Computed values

Compound  Space group  System  Method  Remark  Result
aqueous cleavage of the Si-O bond of Si-OH at a corner of the cube Si8O12, whose other corners bear H (a cluster model of SiO2) by acid hydrolysis with H3O⁺  -  extra explicit waters: 3, etchant: 1 M, mechanism: associative  LC-ωPBE-D3(BJ)/SMD//B3LYP-D4  this method missed its lab check; probably too high, as the hydronium must stay beside the bond  Gibbs energy of the reactant complex relative to the separated reactants (25 °C) 34.9 kJ/mol; Gibbs energy of the first transition state relative to the separated reactants (Si-O forms and 2 H transfers, 25 °C) 88.3 kJ/mol; Gibbs energy of the intermediate relative to the separated reactants (adduct, 25 °C) 82.4 kJ/mol; Gibbs energy of the second transition state relative to the separated reactants (Si-O breaks and 2 H transfers, 25 °C) 92.5 kJ/mol; Gibbs energy of the product complex relative to the separated reactants (25 °C) 36.0 kJ/mol
vacant Si site near the interface between a SiO₂ overlayer and Si₀.₇₅Ge₀.₂₅(110) constrained to the in-plane lattice of Si  -  4.7 Å deep in Si₀.₇₅Ge₀.₂₅ from interface 1, site coordinated by 1 Ge and 3 Si  r²SCAN  one site in one model; the same calculation in HSE06 missed its lab check  effective correlation energy U (charge 0) 0.85 eV; effective correlation energy U (charge -1) 0.25 eV; effective correlation energy U (charge -2) 0.44 eV
beta-Si₃N₄ (0001) (clean surface)  -  O atom (bonded to C, and to Si of the surface) of intact adsorbed HCOOH, adsorption density 0.67 nm⁻²  PBEsol ΔSCF on r²SCAN+rVV10 geometries  not checked against measurements; the surface is metastable, as it has a lower form; at best metastable, as a reacted form is lower  core-level O 1s binding-energy shift (relative to O bonded to C in gaseous HCOOH) -1.40 eV
indium gallium oxide (amorphous, 2 In per 1 Ga)  -  O atom (neighbours In at 2.06 Å (which has 5 O), In at 2.15 Å (6 O), In at 2.20 Å (6 O), In at 2.36 Å (6 O)), pristine structure from quench run 3, 1 eV line broadening, absolute energy scale set by the measured peak of ZnO  LAK with a full core hole on r²SCAN geometries  such values missed their lab check; a learned potential made the glass  onset of the O K-edge absorption (where the cross-section reaches 0.25 Mb) 531.27 eV; centroid of the O K-edge absorption (over 528 to 548 eV) 538.19 eV; peak energy of the O K-edge absorption (1st of 3 peaks) 533.0 eV; peak energy of the O K-edge absorption (2nd of 3 peaks) 535.5 eV; peak energy of the O K-edge absorption (3rd of 3 peaks) 538.9 eV
hydroxylated (111) surface of MgO bearing 13.1 bridging OH groups per nm², following replacement of 9.8 of these groups per nm² with bromine  -  removal of one surface atom as MgBr2(g), 0.92 nm² surface cell  rev-vdW-DF2//r²SCAN+rVV10  not checked against measurements; a rebuilt layer, which a real surface needn't reach; an upper bound  removal energy (at the easiest site found, with any ligands taken from the surface) 1.81 eV
interstitial O near the interface of amorphous Al2O3 on amorphous In3GaZn2O8  -  2.9 Å into the amorphous Al2O3 from interface 2, bonded to 2 Al + 1 In at charge +2, bonded to 2 Al + 1 Zn at charge -2  HSE06  one site in one model; the defect moves or rebonds away from this site; this method missed its lab check  transition level above valence band of amorphous In3GaZn2O8 (+1/0) 0.92 eV; transition level below conduction band of amorphous In3GaZn2O8 (+1/0) 1.35 eV; transition level above valence band of amorphous Al2O3 (+1/0) 1.39 eV; transition level below conduction band of amorphous Al2O3 (+1/0) 4.05 eV
IrAl3  P63/mmc  Na3As-type structure, in tension along [0001], other stresses relaxed  RPBE  not checked against measurements  engineering tensile strain at the peak stress 13.8 %
GaN, layered hexagonal, buckling suppressed by constraint, Nd dopant on 25% of cation sites  -  zero stress, one Ga₃₆Nd₁₂N₄₈ special quasirandom structure (SQS)  LDA  not checked against measurements  lattice constant a 3.476 Å; lattice constant c 4.898 Å
diamond cubic elemental silicon  -  complex formed by substitutional Ga and substitutional Se, charge 0, spin 1/2, about C3v symmetry, nucleus: Si with 4 Si at 2.35 to 2.36 Å, 3.86 Å from the atom with the most spin, mean of 3 alike  HSE06  probably depends on the cell's size  net spin on the atom (in its Voronoi cell) 0.009 electrons; net s spin on the atom (in its PAW sphere) 0.001 electrons; net p spin on the atom (in its PAW sphere) 0.001 electrons
α-cristobalite SiO2(101) with 4.9 single silanols per nm²  -  reaction O-TaCl4* + AlEt3 → O-TaEtCl3* + AlEt2Cl (ligand swap with a co-reactant; following O-H* + TaCl5 → O-TaCl4* + HCl; the grafted Ta is bonded to one O and one OH of the surface), 1.63 nm² cell  transition-state theory on rev-vdW-DF2//r²SCAN+rVV10  not checked against measurements; a lower path may exist; the products lie above the transition state  log10 of the rate constant of crossing the barrier in s⁻¹ (from the adsorbed state, 100 °C) 7.4; log10 of the rate constant of crossing the barrier in s⁻¹ (from the adsorbed state, 200 °C) 8.4; log10 of the rate constant of crossing the barrier in s⁻¹ (from the adsorbed state, 300 °C) 9.1; log10 of the rate constant of crossing the barrier in s⁻¹ (from the adsorbed state, 400 °C) 9.6
amorphous In-Zn oxide (In:Zn = 1:2)  -  O atom (bonded to 4 Zn; 2.92 Å from the defect) at interstitial H (charge -1; as H on metal; nearest metals Zn at 1.6 Å, Zn at 1.8 Å, Zn at 2.5 Å, In at 2.9 Å and Zn at 3.3 Å)  HSE06 on r²SCAN geometries  such values missed their lab check; a learned potential made the glass; usually not the lowest form at this charge  quadrupole coupling C_Q of ¹⁷O -1.64 MHz
α-AlF₃(011̄2), six-coordinated site  -  reaction Al* + PMe3(g) → Al(PMe3)* at a top Al atom (originally bonded to 6 F), 1.92 nm² surface cell  RPBE//r²SCAN+rVV10  not checked against measurements; a state may be metastable  reaction energy of the ligand's uptake -0.69 eV
surface decomposition of Al(C₂H₅)Cl* to Al(C₂H₅)* + Cl* on the Al termination of NiAl(100)  -  -  rev-vdW-DF2  this method missed its lab check  activation barrier from the adsorbed reactant 0.11 eV
am-In₂O₃  -  O atom (bonded to 3 In; 3.16 Å from the defect) at interstitial H (charge -1; as H on metal; nearest metals In at 1.9 Å, In at 2.8 Å, In at 2.8 Å, In at 3.1 Å and In at 3.5 Å)  LAK on r²SCAN geometries  such values missed their lab check; a learned potential made the glass; usually not the lowest form at this charge  quadrupole coupling C_Q of ¹⁷O 4.90 MHz
gas-phase ligand exchange between CuI and AlH(CH₃)₂ to form CuH and Al(CH₃)₂I  -  -  collision-limit rate theory on PW6B95-D3(BJ)//ωB97X-D3(BJ)  not checked against measurements; no saddle was found, and the real rate may be far lower; the pair may be trapped as a complex  log10 of an upper bound on the rate constant in cm³ molecule⁻¹ s⁻¹ (100 °C, high-pressure limit) -10.6; log10 of an upper bound on the rate constant in cm³ molecule⁻¹ s⁻¹ (200 °C, high-pressure limit) -10.5; log10 of an upper bound on the rate constant in cm³ molecule⁻¹ s⁻¹ (300 °C, high-pressure limit) -10.4; log10 of an upper bound on the rate constant in cm³ molecule⁻¹ s⁻¹ (400 °C, high-pressure limit) -10.3
gallium zinc oxide (amorphous, 5 Ga per 1 Zn)  -  Zn atom (bonded to 5 O; to 6 O without the defect; 3.84 Å from the defect) at interstitial H (charge +1; as a hydroxyl; nearest metals Ga at 2.3 Å, Ga at 2.8 Å, Ga at 2.9 Å, Zn at 2.9 Å and Ga at 3.1 Å)  HSE06 on r²SCAN geometries  such values missed their lab check; a learned potential made the glass  quadrupole coupling C_Q of ⁶⁷Zn 11.5 MHz